Computed values

crystal	symmetry	case	method	remark	result
near-interface V_Ge for HfO₂/SiO₂ on Si₀.₇₅Ge₀.₂₅(001) with the in-plane lattice constant of Si	-	7.3 Å into the Si0.75Ge0.25 from interface 4, the lower (001) face of Si0.75Ge0.25 against SiO2, at a site bonded to 1 Ge + 3 Si, Fermi level at the VBM of Si0.75Ge0.25, against Ge	r2SCAN	one site in one model; a nearby site is lower; a lower state of another sort isn't counted; not checked against measurements	formation energy of the defect with charge q = +2 3.85 eV
decomposition of adsorbed BHOC(CF₃)(CHC(CF₃)(O)) to adsorbed hfac and BH on Rh(100)	-	hfac: hexafluoroacetylacetonate	optB88-vdW//rev-vdW-DF2	not checked against measurements	ΔE of reaction with adsorbates at infinite separation -0.27 eV
solution-phase equilibrium C₂H₇NO + [Sn(C₂H₈NO)(OH)(H₂O)₃]²⁺ ⇌ [Sn(C₂H₈NO)₂(OH)₂]²⁺ + 2 H₂O (solvent: water)	-	ligand, in any protonation state: ethanolamine	ωB97M-V/SMD//B3LYP-D4 with no outer waters	this method missed its lab check; the method's mean absolute error on like measurements is 9.3 log units	log10 of the stability constant at 25 °C 6.5; ΔG° of reaction at 25 °C -37.4 kJ/mol
interstitial N in the subsurface of Sc-terminated ScSi(010)	-	with c < a < b, 1.7 nitrogen atoms per square nanometre, lowest-energy site up to 2.15 Å beneath the surface	rev-vdW-DF2	-	Δr_max (host atoms) 0.50 angstrom; host-lattice strain energy 1.13 eV
bare SnO₂ rutile (110) surface	-	C atom (in C5H7O2; bonded to 3 H and C; one of 2 alike) of reacted acetylacetone (enol) (split into C5H7O2 (on Sn) and H (on O)), coverage 0.78 × 10¹⁴ cm⁻²	HSE06 ΔSCF on r²SCAN+rVV10 geometries	not checked against measurements; other products may be lower	ΔBE(C 1s) relative to the C bonded to 3 H and C in gaseous acacH, average of 2 such atoms -0.12 eV
MgZn7Se8	F-43m	interstitial W, an ordered alloy	r2SCAN	-	tungsten Bader net charge at a total defect charge of +3 1.17 e; tungsten Bader net charge at a total defect charge of +2 0.92 e; tungsten Bader net charge at a total defect charge of +1 0.69 e; tungsten Bader net charge at a total defect charge of 0 0.43 e
3R-molybdenum(IV) sulfide	-	I substituting for S, Wyckoff 3a site, 3-fold coordinated by Mo, mean neighbour distance 2.40 Å	DD-RSH-CAM	this method missed its lab check	max. stable charge state q 1 e; lowest stable charge state -1 e
sinoite (disilicon dinitride oxide)	-	Mn substituting for Si, spin magnetic moments of 2 and 3 μB in charge states +1 and 0, respectively	r2SCAN	this method missed its lab check	(0/+1) thermodynamic transition level above the valence band edge 0.89 eV; (0/+1) thermodynamic transition level below the conduction band edge 4.74 eV
anatase TiO₂ (I41/amd) with Sb at 3.12% of the Ti positions and a dopant density of 9.1 × 10²⁰ /cm³	-	periodic dopants in charge state q = 0, undoped lattice parameters from r2SCAN, w/o SOC	LAK on r²SCAN geometries	the same calculation in HSE06 missed its lab check	calculated change in Eg on adding as many electrons to the undoped host in jellium 0.041 eV; m*_opt (undoped host + jellium, same electron concentration) 0.906 m_0; intraband plasma frequency of the pure host at equal electron doping with a homogeneous neutralizing background 1.18 eV
*CH₃CH → *CH₃C + *H over Ir(100)	-	-	RPBE//rev-vdW-DF2	-	forward activation barrier from the adsorbed reactant 0.22 eV
Si(001)-(2×1):H surface (termination intact outside the sites involved)	-	band of the Si-Ge stretch of GeH3 bonded to Si (mixed with the motion of the slab's own bonds; one mode per cell) at the reacting site after the step Ge2H6(g) → GeH3* + GeH3* (at the two atoms of one dimer (bare Si and bare Sn)), A_cell = 2.4 nm²	PBEsol	not checked against measurements; the product may have lower forms; less sure, as it couples to atoms that were held; rough, from few k-points	IR band intensity per simulation cell (sum over both field directions parallel to the surface) 1.6 km/mol
bare InAs(111)B-(2×2)	-	reaction H2O(g) → OH* + H* (dissociative adsorption) at two atoms of one trimer (bare As and bare As), lateral cell area of 1.92 nm²	r²SCAN+rVV10	-	ZPE(TS) − ZPE(adsorbed state) -0.01 eV; ΔE_ZPE of the TS with respect to the separated reactants 0.04 eV; ZPE(adsorbed state before reaction) − ZPE(separated reactants) 0.05 eV; zero-point correction to ΔE_rxn, from the separated reactants to the product -0.01 eV
Au atom inserted into amorphous Ir₄₅Ta₅₅	-	inserted into the largest voids, then relaxed, average over sites	r2SCAN	a learned potential made the glass	QTAIM charge of Au at the equilibrium position -0.98 e; V_Bader(Au) at the energy minimum 19.4 Å^3; Au magnetic moment at the energy minimum 0 Bohr magnetons; shortest interatomic distance from Au after relaxation 2.62 angstrom
a free-standing (100) film of 2 cation layers cut from α-PbO2-type (Pbcn) GeO2	-	indexed on a 4.3 × 5.3 × 4.8 Å cell, bare	r²SCAN+rVV10	not checked against measurements	ΔE_bulk of the parent crystal vs. rutile (P42/mnm) 99.7 meV per cation
β-gallia	C2/m	S substituting for O next to an O vacancy defect, 3-fold Ga-coordinated O site (mean distance 1.91 Å) and 4-fold Ga-coordinated O site (mean distance 2.01 Å), total magnetic moment 0 μB for q = +2 and 1 μB for q = +1, metastable configuration for q = +1	HISS	one charge is never the lowest (negative U); this method missed its lab check	(+1/+2) thermodynamic transition level above the valence band edge 4.89 eV; (+1/+2) thermodynamic transition level below the conduction band edge 0.50 eV
corundum (aluminium oxide)	-	Y substituting for Al, zero net charge	r²SCAN + T-matrix	not checked against measurements	lowest phonon scattering resonance frequency (sharp or broad) from phase-shift analysis 3.8 THz
amorphous SiO2 with 4.1 OH per nm²	-	N atom (bonded to O and Si of the surface; accepting an H bond from O) of adsorbed atomic N, coverage 0.69 per nm²	r²SCAN+rVV10	one small patch, and a learned potential made the glass; the surface is metastable, as it has a lower form; a bond of the surface opens	adsorbate–substrate bond distance d(N–O) 1.37 angstrom; adsorbate–substrate bond distance d(N–Si) 1.76 angstrom; H···A hydrogen-bond length (accepted from O) 1.78 angstrom; height above the topmost non-hydrogen atom of the adsorbate-free surface -1.1 angstrom
amorphous In-Ga-Zn oxide (In:Ga:Zn = 2:1:3)	-	O atom (bonded to 3 In and 1 Ga; 3.41 Å from the defect) at an O vacancy (charge +2; the missing O was bonded to 2 In and 1 Zn; nearest metals Zn at 2.4 Å, Zn at 2.6 Å, In at 2.7 Å, In at 3.0 Å and In at 3.1 Å)	r2SCAN	such values missed their lab check; a learned potential made the glass	¹⁷O NMR quadrupolar coupling parameter C_Q 2.05 MHz; EFG asymmetry parameter η 0.77
antipolar orthorhombic (Pbca) Hf0.5Zr0.5O2 with Ag on 6.25% of the cation sites and compensating vacancies on 4.69% of the O sites	-	stress-free, one quasi-random Hf15Zr15Ag2O61 cell	LDA	not checked against measurements	relative energy (polar Pca2_1 phase = 0) -8.7 meV per formula unit
hafnium orthosilicate	I4₁/amd	antisite Si on the Hf sublattice next to antisite Si on the Hf sublattice, charge +2, spin 1, about C1 symmetry, nucleus: O with 1 Si at 1.70 Å and 1 Hf at 2.36 Å, with the most spin	HSE06	-	¹⁷O principal hyperfine coupling constant (smallest in magnitude) 44.2 MHz; oxygen-17 hyperfine interaction tensor eigenvalue with the middle absolute value 46.6 MHz; largest-magnitude principal value of the ¹⁷O hyperfine tensor -151 MHz; core-polarization contribution to the ¹⁷O isotropic hyperfine coupling constant 55.5 MHz
reaction Cu(P(CH3)3)(acac)* → Cu(acac)* + P(CH3)3* on Al/Cu-terminated θ-CuAl2(101)	-	acac: acetylacetonate	rev-vdW-DF2	this method missed its lab check	forward activation barrier from the adsorbed reactant 0.26 eV; TS energy vs. gas-phase reactant -2.42 eV
cubic boron monoarsenide	-	Ca substituting for B	r²SCAN with HSE06 band edges	not converged with the cell's size; this method missed its lab check	(0/+1) thermodynamic transition level above the valence band edge 0.37 eV; (0/+1) thermodynamic transition level below the conduction band edge 1.46 eV
initially bare Mo(110), then modified (added S: 14.3 per nm²)	-	recoil ejection of S from the surface, kick along the outward normal to the S atom, which has 1 S-Mo bond to the surface and is outermost, 0.84 nm² cell at 0 K, one trajectory after a recoil of 6.231 eV	r²SCAN molecular dynamics	-	normal translational energy En of S at time 8.89 fs 5.10 eV; normal translational energy En of S at time 19.31 fs 3.49 eV; normal translational energy En of S at time 31.59 fs 2.31 eV; normal translational energy En of S at time 45.98 fs 1.48 eV; normal translational energy En of S at time 65.74 fs 0.84 eV; normal translational energy En of S at time 92.46 fs 0.44 eV
tetragonal SrTiO3	I4/mcm	vanadium (V, which isn't a vacancy) on Ti's site, net spin 0 μB at charge +1 and 1 μB at charge 0	r2SCAN	depends on the cell's size; may include a distortion of the host itself; such values missed their lab check	energy released on relaxing charge state +1 from the equilibrium geometry of charge state 0 to its own 0.91 eV; SHR in charge state +1, from the geometry of charge state 0 19; effective phonon frequency ħΩ for charge state +1 in the +1/0 configuration coordinate diagram 38 meV; energy released on relaxing charge state 0 from the equilibrium geometry of charge state +1 to its own 0.88 eV; SHR in charge state 0, from the geometry of charge state +1 20; effective phonon frequency ħΩ for charge state 0 in the +1/0 configuration coordinate diagram 35 meV